First-principles data

At the DFT (r2SCAN) level, an O atom (bonded to 3 Ga; 3.02 Å from the defect) at interstitial H (charge -1; as H on metal; nearest metals Ga at 1.6 Å, Ga at 2.6 Å, Ga at 2.7 Å, Ga at 2.8 Å and Zn at 2.9 Å) in amorphous Ga-Zn-O with Ga:Zn = 5:1 (remark: not checked against measurements; a learned potential made the glass; usually not the lowest form at this charge; without the cell's charged background, about 0.2 eV higher per unit of positive charge; with the core hole its sign may differ) shows an initial-state contribution to the O 1s binding energy shift from the average over O atoms in the defect-free film of -0.29 eV and an O 1s BE shift (initial state only, same atom, defective minus pristine) of -0.07 eV.